| crystal | case | method | remark | bond dissociation energy at 0 K [eV] |
|---|---|---|---|---|
| H$_2$CN + H dissociation channel of the isolated CH$_2$=NH molecule | parent molecule: methanimine | r2SCAN-D4//ωB97X-D3(BJ) | not checked against measurements | 3.50 |
| the gas-phase dissociation RuHF2 → RuHF + F | - | ωB97M-V//ωB97X-D3(BJ) | not checked against measurements; a ground state's spin is unsure | 4.80 |
| gas-phase bond fission of RuOF2 yielding RuF2 + O | - | PBE0-D3(BJ)//ωB97X-D3(BJ) | not checked against measurements | 3.92 |
| gas-phase dissociation GaMe(NH2) → GaMe + NH2 | - | PBE0-D3(BJ)//ωB97X-D3(BJ) | not checked against measurements | 2.12 |
| cleavage of the GaHI–H bond in gas-phase GaH$_2$I | - | PBE0-D3(BJ)//ωB97X-D3(BJ) | not checked against measurements | 3.10 |
| gas-phase dissociation SnH2(tBu) → SnH2 + tBu | - | ωB97M-V//ωB97X-D3(BJ) | not checked against measurements | 1.32 |
| the gas-phase dissociation RuEt(CO) → Ru(CO) + C2H5 | - | B2GP-PLYP-D3(BJ)//ωB97X-D3(BJ) | not checked against measurements | 2.51 |
| cleavage of the SiClBr–Cl bond in gas-phase SiCl$_2$Br | - | B2GP-PLYP-D3(BJ)//ωB97X-D3(BJ) | not checked against measurements | 2.85 |